Crystal  Symmetry  Theory  net magnetic moment μ [μB per atom]
Li2CdSe2  R3m  r2SCAN  0.0
Cs2HfTe3  C2/m  r²SCAN+rVV10  0.0
WPdP8  P-31c  r2SCAN  0.0
Ba2Ga2I  P63/mmc  r²SCAN+rVV10  0.0